DFT-r2SCAN predicts that ZnCu$_4$Rh (C2/m, No. 12) has a DOS(E$_F$) of 0.36 per eV per atom.

DFT-r2SCAN gives AlTi$_4$Ge$_7$ (I$\bar{4}$m2, No. 119) a DOS(E$_F$) of 0.22 per eV per atom.

DFT-r2SCAN predicts that Cu$_6$SrSb$_2$ (P4/mmm, No. 123) has a DOS(E$_F$) of 0.32 per eV per atom.

DFT-r2SCAN gives Y2PtAu (Pmc21) a DOS(E$_F$) of 0.56 per eV per atom.

DFT-r2SCAN predicts that RhRu (P$\bar{6}$m2, No. 187) has a DOS(E$_F$) of 1.05 per eV per atom.

DFT-r2SCAN predicts that Y6Mg2ON (Fm-3m) has a DOS(E$_F$) of 0.45 per eV per atom.

DFT-r2SCAN gives Ga$_6$Ce (P4/nbm, No. 125) a DOS(E$_F$) of 0.17 per eV per atom.

DFT-r2SCAN predicts that Ga$_2$Au$_9$La$_3$ (Immm, No. 71) has a DOS(E$_F$) of 0.53 per eV per atom.